Computed values

Formula	Symmetry	Case	Functional	Remark	Result	observed
zinc-blende MnTe	-	-	SCAN+rVV10	-	maximum spin magnetic moment on a single atom 4.497 μB	MnTe (NiAs type, P63/mmc): ordered moment 5 μB (for Mn)
CdLi2S2SeSiTe	P1	-	MACE-MPA-0 (machine-learned potential)	-	average volume per atom 24.2 Å³ per atom	-
Nb3Pt2V3	R32	-	PBEsol	-	density of states within about 0.2 eV of the Fermi energy 1.434 states/eV per atom; Voigt–Reuss–Hill shear modulus 91.74 GPa; Young's modulus (Voigt–Reuss–Hill average) 242.5 GPa; elastic tensor component C11 344.8 GPa; elastic tensor component C12 159.6 GPa; elastic tensor component C13 179.3 GPa	-
SrNi4Ga2	I4/mcm	(101) surface, 7.9 Å film	HSE06	-	density of states within about 0.2 eV of the Fermi energy 0.418 states/eV per atom	-
(110)-oriented AlTi2Zn surface	P4/mmm	3.9 Å film	r²SCAN	-	E_vac − EF 3.80 eV	-
Ba2Si3Zn	Fmmm	substitutional Mg on the Zn site, 1 in 4	r²SCAN	-	lattice constant a 8.439 Å; lattice parameter b 10.26 Å; c lattice constant 14.62 Å; average nearest-neighbor distance at the 3-coordinate dopant site 2.558 Å; volume change per atom 2.040 %	-
MgC2	P42/mnm	Ge substituting for Mg, 1 in 16	SCAN+rVV10	doubtful: it includes the strain energy of another functional's geometry	ΔE_sub 4.55 eV	-
Cr2Se3	P-31c	substitutional Zn on the Cr site (site 2 of 3), 1 in 16	LDA	-	density of states within about 0.4 eV of the Fermi energy 0.381 states/eV per atom; total spin magnetic moment of the cell 44.02 μB; maximum spin magnetic moment on a single atom 3.278 μB	-
CrCs4Te4	I-42m	-	PBEsol	without LO-TO splitting	ω_max(Γ) 261 1/cm	-
NbVW2	F-43m	substitutional Mn on the vanadium site, 1 in 8	r²SCAN	-	density of states within about 0.4 eV of the Fermi energy 0.766 states/eV per atom	-
TaPt2SSe5	P3m1	neutral Ta interstitial, 36-atom cell, from the pure elements	HSE06+D3(BJ)	doubtful: it includes the strain energy of another functional's geometry	formation energy E_f 0.32 eV	-
(010)-oriented Ag2O6TeZn2 surface	C2/m	13.8 Å film	PBEsol	-	ionization energy 5.11 eV	-
B2 PdCu	Pm-3m	Zr substituting for Pd, 1 in 16	MACE-MPA-0 (machine-learned potential)	-	ΔE_sub -1.26 eV	-
Mo11W	Immm	neutral missing Mo atom (site 1 of 5), 24-atom cell	r²SCAN	-	mean outward displacement of first-shell atoms from the defect site -0.015 Å; greatest distance moved by any host atom 0.020 Å	-
(11-20)-oriented Hf2NZn surface	R-3m	9.6 Å film	r²SCAN	-	surface formation energy 2.11 J m⁻²	-
(010)-oriented Al2Si2Sr3 surface	Immm	9.5 Å film	PBEsol	-	density of states within about 0.2 eV of the Fermi energy 0.583 states/eV per atom	-
K2ZnF4	I4/mmm	(001) surface, 13.0 Å film	PBEsol	-	surface formation energy 0.20 J m⁻²	-
Sc4In2O	I4/mmm	neutral Sc-on-In antisite, 35-atom cell	r²SCAN	-	mean outward displacement of first-shell atoms from the defect site 0.061 Å; greatest distance moved by any host atom 0.347 Å	-
InAl7N8	Cm	neutral In interstitial, 32-atom cell, from the pure elements	r²SCAN	-	formation energy E_f 11.89 eV	-
CoPt	-	thin film exposing the (001) face, about 7 Å thick	PBEsol	-	magnetization M 1.05 μB/atom	-
Cu3Ga4InO8	Pmm2	substitutional Pb on the Ga site (site 1 of 2), 1 in 8	r²SCAN	-	theoretical energy separation between the highest filled and lowest empty states 0.000 eV	-
Rb2BaCd2SeS3	Cm	-	PBEsol	-	average electron effective mass 0.27 m0	-
CoRh2Ti	C2/m	-	r²SCAN	doubtful	B0 218 GPa	-
(001)-oriented Br3Rb2Tl surface	Immm	21.5 Å film	PBEsol	-	surface formation energy 0.20 J m⁻²	-
Nb2CSe2	P-3m1	-	OFR2	-	density of states within about 0.4 eV of the Fermi energy 0.243 states/eV per atom	-
D024 TiPd3	P63/mmc	Ru substituting for Ti (site 1 of 2), 1 in 12	r2SCAN+rVV10	-	ΔE_sub 3.44 eV	-
Ga2Mn2Se5	P-3m1	ultrathin sheet, 1 layer	PBEsol+DMFT	not the ground state	long-time d-shell moment in the paramagnet (maximum over sites) 4.477 μB; maximum equal-time d-shell moment 4.521 μB	-
NbPtSe6Sn2Te2	P-1	-	LDA	-	density of states within about 0.4 eV of the Fermi energy 0.441 states/eV per atom	-
RbK4F5	-	(110) film, about 11 Å thick ({321} on the underlying cubic axes), with Na for the outermost K	HSE06	-	ionization energy 7.24 eV	-
Ba2Cu6P3	P-62m	-	mBEEF	-	density of states within about 0.4 eV of the Fermi energy 0.199 states/eV per atom	-
Ba2MgSr	P4/mmm	substitutional Ca on the Mg site, 1 in 8	r2SCAN+SOC	doubtful: it includes the strain energy of another functional's geometry	ΔE_sub 0.32 eV	-
Sc2AlN	P63/mmc	-	PBEsol	-	B0 112 GPa	-